r2SCAN run on Cs2TlTiCl6 (Fm-3m), Ru substituting for Ti, 1 in 4 finished: cell length a = 10.89 Å, doped-site bond distance d_avg, averaged over the 6 nearest neighbours = 2.401 Å, change in average atomic volume = -0.932 %
HSE06 run on ScSiSe3, Ge substituting for Si (GeSi) in a sheet, site fraction 1/8 finished: cell length a = 6.508 Å, thickness between the outermost atoms = 3.466 Å, doped-site bond distance d_avg, averaged over the 4 nearest neighbours = 2.351 Å, change in the in-plane area per atom = 0.327 %
r2SCAN run on Sc6PAs5 (C2/m) finished: cell length a = 6.675 Å, unit-cell parameter b = 11.56 Å, c-axis lattice parameter = 6.673 Å
r2SCAN run on InGa5AsSb5 (P3m1) finished: cell length a = 4.336 Å, c-axis lattice parameter = 21.27 Å
r2SCAN run on Sc2CrC2 (C2/m), Nb substituting for Sc (NbSc) (4-fold site), site fraction 1/12 finished: cell length a = 10.18 Å, unit-cell parameter b = 4.680 Å, c-axis lattice parameter = 6.198 Å, doped-site bond distance d_avg, averaged over the 4 nearest neighbours = 2.205 Å, change in average atomic volume = -1.408 %
HSE06 run on monoclinic InNbO4, Cr substituting for In (CrIn), site fraction 1/4 finished: cell length a = 4.773 Å, unit-cell parameter b = 5.728 Å, c-axis lattice parameter = 5.109 Å, doped-site bond distance d_avg, averaged over the 6 nearest neighbours = 2.032 Å, change in average atomic volume = -3.079 %
r2SCAN run on WPtAl (I-4m2) finished: cell length a = 4.083 Å, c-axis lattice parameter = 21.94 Å
HSE06 run on InGa5Al2N8 (P-4m2) finished: cell length a = 6.401 Å, c-axis lattice parameter = 4.519 Å